Calculated properties

Task: estimate the HSEsol+SOC result for IrAgSrGe2 in I-4m2.
Answer: density of states within about 0.2 eV of the Fermi level 0.375 states/eV per atom

Task: estimate the LDA result for CoW2Ta3 in P4/mmm.
Answer: density of states within about 0.2 eV of the Fermi level 0.882 states/eV per atom

Task: estimate the HSE06 result for MgCdCaSi2 in I-4m2.
Answer: density of states within about 0.2 eV of the Fermi level 0.213 states/eV per atom, shear modulus (Hill average) 31.54 GPa, Young's modulus (Hill average) 80.52 GPa, elastic constant C11 116.0 GPa, elastic constant C12 21.54 GPa and elastic constant C13 35.36 GPa

Task: estimate the TM result for AlZn2Cu in I-4m2.
Answer: density of states within about 0.2 eV of the Fermi level 0.318 states/eV per atom and mean Fermi velocity 10.59 10⁵ m/s

Q: What does PBEsol+SOC give for Zn3Mg in P63/mmc?
A: The density of states within about 0.2 eV of the Fermi level is 0.241 states/eV per atom.

Q: What does r2SCAN give for Ca2Si3 in C2/m (remark: doubtful)?
A: The density of states within about 0.2 eV of the Fermi level is 0.345 states/eV per atom.

Task: estimate the HSE06 result for Sc2SiTe in R3m (in the unit cell of Sc2GeTe).
Answer: density of states within about 0.2 eV of the Fermi level 0.133 states/eV per atom

Task: estimate the rev-vdW-DF2 result for PtTi2ScN in I4/mcm (remark: doubtful: the average over energy may be far from the value at the Fermi level itself, and can even change the other way).
Answer: density of states within about 0.2 eV of the Fermi level 0.445 states/eV per atom

Task: estimate the PBEsol result for PtCu3 in R-3m (in the unit cell of Cu3Ni).
Answer: density of states within about 0.2 eV of the Fermi level 0.373 states/eV per atom and mean Fermi velocity 7.506 10⁵ m/s

Task: estimate the HSE06 result for Cu4PtNb in F-43m ((110)-plane biaxial strain: -0.8%).
Answer: density of states within about 0.2 eV of the Fermi level 0.423 states/eV per atom, energy relative to the unstrained cell 1.737 meV/atom and mean in-plane stress, positive in tension -2.720 GPa

Task: estimate the PBEsol result for Zn2TiHf in Fm-3m.
Answer: density of states within about 0.2 eV of the Fermi level 0.333 states/eV per atom, mean Fermi velocity 2.948 10⁵ m/s, Drude plasma energy (mean over directions) 2.001 eV and resistivity times mean free path, ρλ (mean over directions) 44.64 10⁻¹⁶ Ω m²

Q: What does HSE06 give for Ta5Zr in Cmmm?
A: The density of states within about 0.2 eV of the Fermi level is 1.159 states/eV per atom.

Task: estimate the r2SCAN+SOC result for Ti4SiSn in C2/m.
Answer: density of states within about 0.2 eV of the Fermi level 0.757 states/eV per atom

Q: What does SCAN+rVV10 give for Al6Zr2Sc in P6/mmm (in the unit cell of ScZr2Ga6)?
A: The density of states within about 0.2 eV of the Fermi level is 0.382 states/eV per atom.

Q: What does r2SCAN give for Ti4TaV3Mn2 in Amm2 (+2% uniaxial strain along [100])?
A: The density of states within about 0.2 eV of the Fermi level is 1.257 states/eV per atom, the energy relative to the unstrained cell is 2.991 meV/atom and the uniaxial stress, positive in tension is 3.219 GPa.

Q: What does rev-vdW-DF2 give for SnTaSe2 in P-6m2 (under uniaxial strain of -2.25% in the [1-100] direction, other dimensions fixed)?
A: The density of states within about 0.2 eV of the Fermi level is 0.422 states/eV per atom, the mean Fermi velocity is 5.107 10⁵ m/s, the energy relative to the unstrained cell is 5.032 meV/atom and the uniaxial stress, positive in tension is -3.111 GPa.